Formula; Symmetry; System; Method; Remark; Result
gallium arsenide GaAs; -; Ga–Ga complex (Ga_As–Ga_As), charge 0, spin 1, about Cs symmetry, nucleus: As with 4 Ga at 2.44 to 2.46 Å, 4.11 Å from the atom with the most spin, mean of 2 alike; HSE; the ground state is unsure; "CQ(⁷⁵As) 15.8 MHz; quadrupole asymmetry parameter 0.38; local spin population from Voronoi analysis 0.040 electrons; local s-channel spin population (PAW-sphere projection) 0.002 electrons; local p-channel spin population (PAW-sphere projection) 0.020 electrons; d-orbital spin population in the atom's PAW sphere 0.001 electrons"
diamond-cubic Ge; Fd-3m; As on Ge's site next to a vacancy of Ge, at the measured lattice, charge 0, spin 1/2, about Cs symmetry, nucleus: As with 3 Ge at 2.48 Å, part of the defect, 3.62 Å from the atom with the most spin; PBEsol on HSE06 geometries; "probably depends on the cell's size; sensitive to the k-mesh"; "CQ(⁷⁵As) -56.6 MHz; local spin population from Voronoi analysis 0.006 electrons"